Computed values

Q: What does harmonic transition-state theory on rev-vdW-DF2 give for the NH₃ + F → NH₂ + HF reaction with all species adsorbed on Co/Si-terminated CoSi₂(110) (remark: this method missed its lab check on barriers)?
A: The log10(kf/s⁻¹) at 200 °C, per site at unit coverages is -1.6, the log10(kf/s⁻¹) at 300 °C, per site at unit coverages is 0.9, the log10(kf/s⁻¹) at 400 °C, per site at unit coverages is 2.7 and the log10 kb (s⁻¹ per site, unit coverages) at 300 °C is 8.0.

Q: What does HSE06 hybrid DFT give for the C_Si-O_C complex in 4H-carborundum [P6₃mc] (4H polytype, charge +1, spin 1/2, on the hexagonal site of C and the quasi-cubic site of Si, about Cs symmetry, nucleus: O with 3 Si at 1.83 Å, part of the defect, 2.79 Å from the atom with the most spin)?
A: The oxygen-17 hyperfine interaction tensor eigenvalue closest to zero is -31.0 MHz, the ¹⁷O A-tensor eigenvalue of intermediate magnitude is -31.1 MHz, the largest-magnitude principal value of the ¹⁷O hyperfine tensor is -35.2 MHz and the core-polarisation term of the isotropic ¹⁷O HFCC is 0.33 MHz.

Task: estimate the HSE06 on r2SCAN geometries result for an In atom (bonded to 6 O at 2.11 to 2.29 Å) in amorphous In₂O₃ (a-In₂O₃) (undefected host, quenched structure no. 5) (remark: such values missed their lab check, which had only other elements; a learned potential made the glass).
Answer: nuclear quadrupole interaction constant C_Q(¹¹⁵In) 145 MHz

Q: What does PBEsol on r2SCAN+rVV10 geometries give for an anatase cell of 16 TiO₂ units with 3 P and 1 Li occupying Ti positions (stress-free P1 structure, lowest-energy arrangement identified, parent anatase axes, a ≤ b) (remark: not checked against measurements)?
A: The mean Born effective charge Z*aa of Li is 1.03 e, the average Z*bb(Li) is 1.28 e, the ⟨Z*cc⟩ of Li is 1.42 e, the mean Born effective charge Z*aa of O is -2.64 e, the average Z*bb(O) is -2.56 e and the ⟨Z*cc⟩ of O is -2.34 e.

Q: What does r2SCAN+rVV10 give for EtSH adsorbed on bare Ge(111), with adatoms and rest atoms (2×2) (coverage 0.60 per nm², intact) (remark: a bond of the surface opens)?
A: The E_def(surface) is 0.76 eV, the adsorbate distortion energy is 0.05 eV, the adsorbate-surface interaction energy E_int at the adsorbed geometry is -1.42 eV and the change in nonlocal dispersion energy on adsorption is -0.27 eV.

Task: estimate the DFT (PBEsol) result for a single Zn adatom on clean RuAl(110) (unreacted adsorbed state) (remark: the same calculation in r2SCAN+rVV10 missed its lab check).
Answer: E_bind vs. free atom (> 0 if bound) 1.94 eV

Task: estimate the G0W0@r2SCAN + r2SCAN relaxation energies result for Auᵢ in rhombohedral lanthanum aluminium oxide (remark: a lower state may be missing; spin-orbit coupling matters here, and is left out; less sure for a partly filled d or f shell; r2SCAN misplaces the host's 4f levels; a charge may not be stable; the host's gap may be too narrow; not converged with the cell's size; not checked against measurements).
Answer: double donor level (2+/+) above Ev 2.14 eV

Q: What does r2SCAN molecular dynamics give for the recoil ejection of O from the surface of initially bare cubic TaN(100), then modified (N replaced by O: 7.8 per nm²) (kick along the outward normal to the O atom, which has 2 O-Ta bonds to the surface and is outermost, 0.77 nm² cell at 0 K, one trajectory after a recoil of 9.367 eV)?
A: The increase in potential energy at t = 5.24 fs is 1.88 eV, the increase in potential energy at t = 11.57 fs is 5.08 eV, the increase in potential energy at t = 20.23 fs is 6.94 eV, the increase in potential energy at t = 29.6 fs is 7.82 eV, the increase in potential energy at t = 44.1 fs is 8.37 eV and the increase in potential energy at t = 60.89 fs is 8.57 eV.

Q: What does ωB97M-V/SMD//B3LYP-D4 give for the wet-etch step in which H₃PO₄ in water breaks the Si-O bond of the SiO₂ cluster model SiF₃-OSiH₃ (no additional explicit H2O molecules, 1 mol/L etchant, associative route) (remark: this method missed its lab check)?
A: The ΔG‡ component at 25 °C from the electronic energy in vacuum is -23.0 kJ mol⁻¹, the solvation contribution to the Gibbs free energy of activation (implicit solvent, 25 °C) is 24.3 kJ mol⁻¹, the zero-point correction to the Gibbs free energy barrier at 25 °C is 4.6 kJ mol⁻¹, the thermal contribution to the activation enthalpy (excluding zero-point energy) at 25 °C is 0.0 kJ mol⁻¹ and the -TΔS term in the Gibbs free energy barrier at 25 °C is 50.1 kJ mol⁻¹.

Q: What does HSE06 on r2SCAN geometries give for an O atom (neighbours Ga at 1.79 Å (which has 3 O), Ga at 1.84 Å (5 O), Ga at 2.22 Å (5 O); 4.27 Å from the defect) at an O vacancy holding one H (charge 0; as H on metal; the missing O was bonded to 4 Ga; nearest metals Ga at 1.9 Å, Ga at 2.1 Å, Ga at 2.5 Å, Ga at 2.5 Å and Ga at 2.6 Å) in In-Ga-O in the amorphous phase (In:Ga at. ratio 1:5) (remark: not checked against measurements; a learned potential made the glass; it may ionize in a larger cell; this form is never the stable one in HSE06)?
A: The isotropic hyperfine interaction constant of the ¹⁷O nucleus is -75.9 MHz, the oxygen-17 principal hyperfine parameter A of smallest magnitude is -66.2 MHz, the ¹⁷O hyperfine tensor eigenvalue of second-largest magnitude is -66.7 MHz and the largest-magnitude principal value of the ¹⁷O hyperfine tensor is -94.7 MHz.

Task: estimate the r2SCAN meta-GGA result for WSi₂ (C11b), (114)[11̄0] symmetric tilt GB, Sb on Si site (solute on the Si site 1.7 Å away from the interface plane, boundary area of 0.82 nm² per solute atom) (remark: not checked against measurements).
Answer: solute segregation energy, referenced to a substitutional site in bulk WSi₂ (negative values favour segregation) -0.34 eV

Q: What does r2SCAN meta-GGA give for a Zn atom (neighbours O at 1.92, 1.99 and 2.04 Å; nearest metal Ga at 2.54 Å; 1.7 Å from the defect) at an O vacancy with one H 2.5 Å away (charge 0; as H on metal; the missing O was bonded to 1 Ga and 2 Zn; the metals nearest to the vacant site are Ga at 1.6 Å, Zn at 1.7 Å, Zn at 2.3 Å, Ga at 3.2 Å and Ga at 3.4 Å) in Ga-Zn-O in the amorphous phase (Ga:Zn at. ratio 1:1) (remark: not checked against measurements; a learned potential made the glass; the isotropic part lacks core polarization; this form is never the stable one in HSE06)?
A: The isotropic part of the ⁶⁷Zn hyperfine interaction is 363 MHz, the ⁶⁷Zn hyperfine coupling Axx (smallest-magnitude principal value) is 348 MHz, the principal ⁶⁷Zn hyperfine coupling constant of intermediate magnitude is 352 MHz and the largest-magnitude principal component of the zinc-67 hyperfine interaction is 388 MHz.